Simulation summary

At the r2SCAN+rVV10 + harmonic transition-state theory on rescaled r2SCAN geometries and vibrations level, diffusion of interstitial O in Ti2AlN (P6_3/mmc, hexagonal) (slowest axis ∥ [001]) (remark: not checked against measurements; one saddle of the network is mostly a move of host atoms, with an assumed prefactor) shows a log10 of the diffusion coefficient in m²/s at 100 °C of -81.6, a log10 of the diffusion coefficient in m²/s at 400 °C of -47.6, a log10 of the diffusion coefficient in m²/s at 800 °C of -31.8, an effective activation energy of diffusivity, −kB d(ln D)/d(1/T), at 400 °C of 5.65 eV and a log10 of the diffusion pre-exponential factor D0 (m²/s) at 400 °C of -5.3.
At the RPBE + harmonic transition-state theory on rescaled r2SCAN geometries and vibrations level, diffusion of interstitial He in TiAl3 (titanium trialuminide) (I4/mmm, tetragonal) (easiest diffusion direction, lying in (001)) (remark: not checked against measurements; most of the impurity would be trapped at vacancies, so a measured diffusivity would be lower) shows a log10 of the diffusion coefficient in m²/s at 100 °C of -13.7, a log10 of the diffusion coefficient in m²/s at 400 °C of -9.9, a log10 of the diffusion coefficient in m²/s at 800 °C of -8.1, an effective activation energy of diffusivity, −kB d(ln D)/d(1/T), at 400 °C of 0.65 eV and a log10 of the diffusion pre-exponential factor D0 (m²/s) at 400 °C of -5.1.
At the r2SCAN + harmonic transition-state theory level, B migration by the interstitial mechanism in NbSi2 (P6222) (in the fastest direction, within the (001) plane) (remark: not checked against measurements) shows a log10 of the diffusion coefficient in m²/s at 100 °C of -35.8, a log10 of the diffusion coefficient in m²/s at 400 °C of -22.4, a log10 of the diffusion coefficient in m²/s at 800 °C of -16.2, an effective activation energy of diffusivity, −kB d(ln D)/d(1/T), at 400 °C of 2.23 eV and a log10 of the diffusion pre-exponential factor D0 (m²/s) at 400 °C of -5.7.
At the RPBE + harmonic transition-state theory on rescaled r2SCAN geometries and vibrations level, diffusion of interstitial Ar in TiC (titanium carbide) (Fm-3m, cubic) (stable configuration: substitutional Ar on the C sublattice plus the ejected C atom) (remark: not checked against measurements; the lowest interstitial has a host atom off its site, which may take a high barrier to reach; the small cell strains the saddle, raising its energy; a lower path may have been missed; most of the impurity would be trapped at vacancies, so a measured diffusivity would be lower) shows a log10 of the diffusion coefficient in m²/s at 100 °C of -70.0, a log10 of the diffusion coefficient in m²/s at 400 °C of -41.6, a log10 of the diffusion coefficient in m²/s at 800 °C of -28.5, an effective activation energy of diffusivity, −kB d(ln D)/d(1/T), at 400 °C of 4.70 eV and a log10 of the diffusion pre-exponential factor D0 (m²/s) at 400 °C of -6.4.
At the RPBE + harmonic transition-state theory on rescaled r2SCAN geometries and vibrations level, diffusion of interstitial P in CoAl (cobalt aluminide) (Pm-3m, cubic) (remark: not checked against measurements; run without spin, though r2SCAN would give the crystal moments; the small cell strains the interstitial, raising its energy; the small cell strains the saddle, raising its energy; most of the impurity would be trapped at vacancies, so a measured diffusivity would be lower) shows a log10 of the diffusion coefficient in m²/s at 100 °C of -10.3, a log10 of the diffusion coefficient in m²/s at 400 °C of -9.0, a log10 of the diffusion coefficient in m²/s at 800 °C of -8.4, an effective activation energy of diffusivity, −kB d(ln D)/d(1/T), at 400 °C of 0.22 eV and a log10 of the diffusion pre-exponential factor D0 (m²/s) at 400 °C of -7.3.
According to RPBE + harmonic transition-state theory on rescaled r2SCAN geometries and vibrations, diffusion of interstitial He in CoSi (cobalt monosilicide) (P2_13, cubic) (remark: not checked against measurements; most of the impurity would be trapped at vacancies, so a measured diffusivity would be lower) has a log10 of the diffusion coefficient in m²/s at 100 °C of -9.9, a log10 of the diffusion coefficient in m²/s at 400 °C of -8.7, a log10 of the diffusion coefficient in m²/s at 800 °C of -8.2, an effective activation energy of diffusivity, −kB d(ln D)/d(1/T), at 400 °C of 0.20 eV and a log10 of the diffusion pre-exponential factor D0 (m²/s) at 400 °C of -7.2.
At the r2SCAN + harmonic transition-state theory level, an additional N atom in a-Ru80P20 (average over simulation cells, without tunneling correction) (remark: not checked against measurements; for H in metallic glasses such barriers are mostly above the measured ones; a learned potential made the glass; may be off by several orders of magnitude) shows a log₁₀ D (D in m²/s) at 25 °C of -29.0, a log₁₀ D (D in m²/s) at 100 °C of -24.5 and a log₁₀ D (D in m²/s) at 400 °C of -16.6.
At the r2SCAN + harmonic transition-state theory level, Ar migration by the interstitial mechanism in IrO2 (P42/mnm) (in the slowest direction, within the (001) plane) (remark: not checked against measurements; the small cell strains the saddle, raising its energy; most of the impurity would be trapped at vacancies, so a measured diffusivity would be lower) shows a log10 of the diffusion coefficient in m²/s at 100 °C of -42.2, a log10 of the diffusion coefficient in m²/s at 400 °C of -26.2, a log10 of the diffusion coefficient in m²/s at 800 °C of -18.7, an effective activation energy of diffusivity, −kB d(ln D)/d(1/T), at 400 °C of 2.67 eV and a log10 of the diffusion pre-exponential factor D0 (m²/s) at 400 °C of -6.2.
According to PBEsol + harmonic transition-state theory on rescaled r2SCAN geometries and vibrations, an additional Cl atom in a-Ta4N (average over simulation cells, without tunneling correction) (remark: not checked against measurements; a most stable site has a host atom moved to another place, and a lower one may have been missed; for H in metallic glasses such barriers are mostly above the measured ones; a learned potential made the glass; may be off by several orders of magnitude) has a log₁₀ D (D in m²/s) at 25 °C of -52.6, a log₁₀ D (D in m²/s) at 100 °C of -43.4 and a log₁₀ D (D in m²/s) at 400 °C of -27.1.
According to r2SCAN+rVV10 + harmonic transition-state theory on rescaled r2SCAN geometries and vibrations, diffusion of interstitial Br in RuAl (ruthenium aluminide) (Pm-3m, cubic) (remark: not checked against measurements; the small cell strains the interstitial, raising its energy; the small cell strains the saddle, raising its energy; most of the impurity would be trapped at vacancies, so a measured diffusivity would be lower) has a log10 of the diffusion coefficient in m²/s at 100 °C of -17.4, a log10 of the diffusion coefficient in m²/s at 400 °C of -12.4, a log10 of the diffusion coefficient in m²/s at 800 °C of -10.2, an effective activation energy of diffusivity, −kB d(ln D)/d(1/T), at 400 °C of 0.82 eV and a log10 of the diffusion pre-exponential factor D0 (m²/s) at 400 °C of -6.3.
According to r2SCAN + harmonic transition-state theory, an additional Br atom in a-Ti42Si8N50 (average over simulation cells, without tunneling correction) (remark: not checked against measurements; the glass itself settled at a site, which makes this unsure; a most stable site has a host atom moved to another place, and a lower one may have been missed; an unconverged hop may be higher; leaves out a cell with no converged saddle; for H in metallic glasses such barriers are mostly above the measured ones; a learned potential made the glass; may be off by several orders of magnitude) has a log₁₀ D (D in m²/s) at 25 °C of -89.6, a log₁₀ D (D in m²/s) at 100 °C of -73.0 and a log₁₀ D (D in m²/s) at 400 °C of -43.6.
At the r2SCAN + harmonic transition-state theory on rescaled RPBE geometries and vibrations level, diffusion of interstitial S in Co (cobalt) (Fm-3m, cubic) (FM) (remark: not checked against measurements; this functional tends to overestimate metals' moments; most of the impurity would be trapped at vacancies, so a measured diffusivity would be lower) shows a log10 of the diffusion coefficient in m²/s at 100 °C of -19.7, a log10 of the diffusion coefficient in m²/s at 400 °C of -13.4, a log10 of the diffusion coefficient in m²/s at 800 °C of -10.4, an effective activation energy of diffusivity, −kB d(ln D)/d(1/T), at 400 °C of 1.05 eV and a log10 of the diffusion pre-exponential factor D0 (m²/s) at 400 °C of -5.5.
At the PBEsol + harmonic transition-state theory on rescaled r2SCAN geometries and vibrations level, diffusion of interstitial B in MoN (molybdenum mononitride) (Pnma, orthorhombic) (B replacing N at rest, the N atom expelled, D along [100] (slowest direction)) (remark: not checked against measurements; most of the impurity would be trapped at vacancies, so a measured diffusivity would be lower) shows a log10 of the diffusion coefficient in m²/s at 100 °C of -41.5, a log10 of the diffusion coefficient in m²/s at 400 °C of -25.8, a log10 of the diffusion coefficient in m²/s at 800 °C of -18.6, an effective activation energy of diffusivity, −kB d(ln D)/d(1/T), at 400 °C of 2.60 eV and a log10 of the diffusion pre-exponential factor D0 (m²/s) at 400 °C of -6.3.
According to r2SCAN+rVV10 + harmonic transition-state theory on rescaled r2SCAN geometries and vibrations, diffusion of interstitial Cl in TiB2 (titanium diboride) (P6/mmm, hexagonal) (easiest diffusion direction, lying in (001)) (remark: not checked against measurements; the barrier for three-dimensional diffusion is at rougher settings; one hop wasn't confirmed by a DFT saddle, so a barrier may be higher; most of the impurity would be trapped at vacancies, so a measured diffusivity would be lower) has a log10 of the diffusion coefficient in m²/s at 100 °C of -21.9, a log10 of the diffusion coefficient in m²/s at 400 °C of -15.0, a log10 of the diffusion coefficient in m²/s at 800 °C of -11.8, an effective activation energy of diffusivity, −kB d(ln D)/d(1/T), at 400 °C of 1.14 eV and a log10 of the diffusion pre-exponential factor D0 (m²/s) at 400 °C of -6.4.
At the r2SCAN+rVV10 + harmonic transition-state theory on rescaled r2SCAN geometries and vibrations level, S migration by the interstitial mechanism in MoSi2 (I4/mmm) (in the fastest direction, within the (001) plane) (remark: not checked against measurements; most of the impurity would be trapped at vacancies, so a measured diffusivity would be lower) shows a log10 of the diffusion coefficient in m²/s at 100 °C of -21.8, a log10 of the diffusion coefficient in m²/s at 400 °C of -15.1, a log10 of the diffusion coefficient in m²/s at 800 °C of -12.1, an effective activation energy of diffusivity, −kB d(ln D)/d(1/T), at 400 °C of 1.10 eV and a log10 of the diffusion pre-exponential factor D0 (m²/s) at 400 °C of -6.9.
At the r2SCAN+rVV10 + harmonic transition-state theory on rescaled r2SCAN geometries and vibrations level, diffusion of interstitial Br in NiSi (nickel monosilicide) (Pnma, orthorhombic) (Br replacing Si at rest, the Si atom expelled, D along [001] (slowest direction)) (remark: not checked against measurements; the small cell strains the interstitial, raising its energy; the small cell strains the saddle, raising its energy; one saddle of the network is mostly a move of host atoms, with an assumed prefactor; most of the impurity would be trapped at vacancies, so a measured diffusivity would be lower; reaching this path from the most stable site may cost more) shows a log10 of the diffusion coefficient in m²/s at 100 °C of -37.6, a log10 of the diffusion coefficient in m²/s at 400 °C of -23.9, a log10 of the diffusion coefficient in m²/s at 800 °C of -17.7, an effective activation energy of diffusivity, −kB d(ln D)/d(1/T), at 400 °C of 2.25 eV and a log10 of the diffusion pre-exponential factor D0 (m²/s) at 400 °C of -7.1.